Calculations on IrGe2 [Fm-3m] with r²SCAN yield a volume of 17.3 Å3/atom.